Computed values

[r²SCAN+rVV10] benzene adsorbed on bare W(110), molecularly adsorbed at 0.88 per nm²: shortest interfacial C-W bond, adsorbate C to substrate W = 2.18 Å, largest Δr(C–C) upon adsorption = 0.075 Å, largest change in C-H bond length on adsorption = 0.029 Å